Computed values

| Compound | Symmetry | Theory | Net moment [μB/atom] |
|---|---|---|---|
| ZnMn2WN4 | I-4 | HSE | 0.00 |
| GeBrCl | R3m | r²SCAN | 0.00 |
| Mg5Ag2Sb4 | I-42m | r²SCAN | 0.00 |
| Ti5In3 | P63/mcm | r²SCAN | 0.03 |
| Nb2CH | P3m1 | r²SCAN | 0.00 |
| Zr4N3 | P6_3/mmc | GGA-PBEsol | 0.00 |
| MgTiN2 | Fd-3m | r²SCAN | 0.00 |
| Pd2Be17 | P-6m2 | r²SCAN | 0.00 |